Computed values

formula, space group, system, functional, remark, "near-Fermi-level density of states (DOS, window half-width ≈ 0.4 eV) [states/eV per atom]"
NbWTe2S2, -, 2D form, DFT (PBEsol), doubtful, 0.514
C14 SrMg2, P63/mmc, -, r2SCAN meta-GGA, -, 0.661
Mg2Cd2SeTe3, Pmmm, "neutral Cd-on-Mg antisite, 32-atom cell", DFT (PBEsol), -, 0.187
Sc3TiN4, Pm-3m, "neutral antisite Sc on the Ti sublattice, 32-atom host supercell", DFT (PBE), -, 0.157